Computed values

## single Mo adatom on Ta(110) with 0.25 ML Sn substituted into the top layer
r2SCAN+rVV10 results
remark: the added element's arrangement is assumed
shortest adatom–Ta bond length at the global-minimum site: 2.39 Å
adsorption height at the most stable site, measured from the clean surface's topmost atom: 1.10 Å
q_Bader at the most stable adsorption site: -0.43 e
size of the adatom's Hirshfeld spin moment at its lowest-energy binding site: 0.00 Bohr magnetons